Formula	Space group	Theory	Magnitude of the valence-band spin splitting [meV]	Spin splitting ΔCB [meV]	Spin-splitting parameter α of the conduction band [eV Å]
orthorhombic MgTa2O6	Pmn21	r2SCAN+SOC	6	28	0.30